Simulation summary

Sc2TiN3 (I4/mmm)
functional: r2SCAN
calculated E_gap: 0.00 eV

Cs2TlVF6 (R-3m)
functional: r2SCAN+U
calculated E_gap: 1.87 eV